Simulation summary

| crystal | case | method | remark | distance from the Ag atom to its nearest neighbour, O (charge +2) [Å] | displacement of the Ag atom from the lattice site (charge +2) [Å] | distance from the Ag atom to its nearest neighbour, O (charge +1) [Å] | displacement of the Ag atom from the lattice site (charge +1) [Å] | distance from the Ag atom to its nearest neighbour, O (charge 0) [Å] | displacement of the Ag atom from the lattice site (charge 0) [Å] |
|---|---|---|---|---|---|---|---|---|---|
| beta-gallium(III) oxide | substitutional Ag impurity at the Ga site (Ag<sub>Ga</sub>), Wyckoff letter i, multiplicity 4, bonded to 6 O, mean bond length 2.00 Å | DFT (r2SCAN) | this charge state isn't settled | 1.99 | 0.07 | 1.99 | 0.06 | 2.08 | 0.03 |